Calculated properties

Within r²SCAN, a (100)-oriented surface of Ir$_2$SbSnSr [No. 129] (slab thickness = 4.4 Å) is found to have a vacuum work function of 3.70 eV.
Within PBEsol, a neutral Ge-on-C antisite (site 2 of 3) in Ge4Si5C3 [P3m1] (36-atom cell) is found to have a mean density of states in a window of roughly ±0.4 eV centred on E$_F$ of 0.196 states/eV per atom.
The (110) surface of K2NaCrH6 [Fm-3m] (11.4 Å film) was studied in GAM, where its total magnetic moment per atom equals 0.30 μB/atom.
A (110)-oriented surface of AlAu$_2$Ti [No. 225] (slab thickness = 6.8 Å) was studied in PBEsol, where its surface energy σ equals 1.44 J m-2.
Ge$_4$Pt$_2$TaZr$_3$ [No. 8] was studied in vdW-DF3-opt2 (remark: doubtful: the cell and its end members may not have kept one structure), where its ΔE$_{mix}$ vs. C2/m Zr$_2$PtGe$_2$ and C2/m Ta$_2$PtGe$_2$ equals 17.33 meV per atom.
Within PBEsol, Au$_2$PbSn$_3$Sr$_3$ [No. 8] is found to have a speed of sound (longitudinal, polycrystalline) of 3.097 km/s, a speed of sound (shear waves, polycrystal) of 1.667 km/s and a Debye temperature Θ$_D$ from the average sound velocity of 181.8 K.
Within MN15, Br$_6$MgRbSb [No. 149] is found to have a theoretical maximum gap around the Fermi energy of 5.290 eV and a theoretical E$_{LUMO}$ − E$_{HOMO}$ of 5.290 eV.
A 2D form of Mo$_3$S$_5$Se$_5$Ta$_2$ [No. 8] (2L) was studied in rev-vdW-DF2, where its mean density of states in a window of roughly ±0.2 eV centred on E$_F$ equals 0.420 states/eV per atom.
Within HSE06, substitutional Al on the Sn site (site 3 of 6) in GeSi$_5$Sn$_6$ [No. 6] (substitution level 1/12) (remark: doubtful: it includes the strain energy of another functional's geometry) is found to have a substitutional energy of 0.25 eV.
A neutral In vacancy (next to 6 Pd) in PdIn [C2/m] (30-atom cell) was studied in r²SCAN, where its mean density of states in a window of roughly ±0.4 eV centred on E$_F$ equals 0.378 states/eV per atom.
Ag substituting for Au (6-fold site) in Au3Sb2 [P21/c] (1 in 18) was studied in PBEsol, where its cell parameter a equals 4.389 angstrom, its lattice parameter b equals 7.959 angstrom, its length of lattice vector c equals 6.946 angstrom, its doped-site bond distance d$_{avg}$, averaged over the 6 nearest neighbours equals 2.715 angstrom and its relative variation of the volume per atom equals -0.071 %.
A (110)-oriented film of Mg$_2$MnS$_6$Sc$_2$ (slab thickness of about 10 Å, surface indexed in the ordered cell) was studied in HISS, where its total magnetic moment per atom equals 0.45 μB/atom.
Within PBEsol, a neutral Rh-on-Ni antisite (site 3 of 3) in Fe4RhNi3 [Pmma] (32-atom cell) is found to have a mean density of states in a window of roughly ±0.4 eV centred on E$_F$ of 1.199 states/eV per atom, a spin polarization near E$_F$ of -2.17 %, a total spin moment per cell of 48.71 Bohr magnetons and a largest on-site spin moment of 2.592 Bohr magnetons.
Substitutional Ti on the Sc site (4-fold site) in O$_4$Sc$_2$Zn [No. 160] (substitution level 1/8) was studied in r²SCAN, where its total spin moment per cell equals 1 Bohr magnetons and its largest on-site spin moment equals 0.694 Bohr magnetons.
Within HSE06, a neutral B interstitial in CuLaPdSb$_2$ [No. 129] (40-atom supercell, elemental reference states) (remark: doubtful: it includes the strain energy of another functional's geometry) is found to have a formation enthalpy of 2.37 eV.
Within HSE06+D3(BJ), a neutral Se antisite on the Ga site (site 3 of 4) in ordered Ga$_{0.5}$Al$_{0.5}$Se$_{0.875}$S$_{0.125}$ [No. 156] (48-atom host supercell) is found to have a theoretical maximum gap around the Fermi energy of 1.131 eV, a theoretical E$_{LUMO}$ − E$_{HOMO}$ of 0.147 eV, a total spin moment per cell of 1 Bohr magnetons and a largest on-site spin moment of 0.210 Bohr magnetons.
A (010)-oriented surface of HgSSe$_2$Zn$_2$ [No. 44] (slab thickness = 4.0 Å) was studied in HSE06, where its theoretical E$_g$ equals 2.46 eV.
A neutral Pb vacancy defect (site 2 of 2) in ordered MgPbS$_{1.75}$Se$_{0.25}$ [No. 12] (32-atom host supercell) was studied in HSE06, where its theoretical maximum gap around the Fermi energy equals 1.373 eV and its theoretical E$_{LUMO}$ − E$_{HOMO}$ equals 0.121 eV.
Within MGGAC, a (001)-oriented surface of CCr$_3$ [No. 62] (slab thickness = 11.2 Å) is found to have a vacuum work function of 4.60 eV.
A (100)-oriented surface of Br$_5$ClCs$_2$Ti [No. 107] (slab thickness = 7.5 Å) was studied in HSE06, where its valence band maximum below the vacuum level equals 7.16 eV.
Within MACE-MPA-0 (machine-learned potential), a neutral Cr vacancy defect (site 3 of 3) in Cr$_5$CsS$_8$ [No. 12] (28-atom supercell, elemental reference states) (remark: not the ground state) is found to have a formation enthalpy of 2.57 eV.
Cl substituting for Se in YAgOSe [R-3m] (1 in 8) was studied in r²SCANh, where its theoretical E$_{LUMO}$ − E$_{HOMO}$ equals 0.000 eV.
Within r²SCAN, B$_2$CRh$_2$Y [No. 69] is found to have a mean density of states in a window of roughly ±0.4 eV centred on E$_F$ of 0.340 states/eV per atom.
Within PBEsol, a (100)-oriented surface of ordered Zr$_{0.5}$Ti$_{0.5}$AsTe [No. 44] (slab thickness = 5.4 Å) is found to have an average nearest-neighbour interatomic distance of 2.657 angstrom, a separation of the film's two opposite outermost atomic planes of 4.620 angstrom and a minimum interatomic distance of 2.444 angstrom.